According to r2SCAN+U shifted to the HSE06 gap, MnTaO5 (Pnma) has a direct absorption edge (α = 1 μm⁻¹) of 2.95 eV, a calculated absorption onset relative to the band gap of 0.09 eV, a direct absorption edge (α = 10 μm⁻¹) of 3.09 eV, an optical absorption coefficient for vertical transitions at a wavelength of 589 nm of 0.00 per μm and an ideal PCE at 0.5 μm absorber thickness (direct transitions only) of 5.2 %.
According to r²SCAN, the Zr-Mn-Ru compound Zr<sub>3</sub>MnRu<sub>2</sub> (No. 123) has a magnetic moment per atom of 0.0 μB/atom.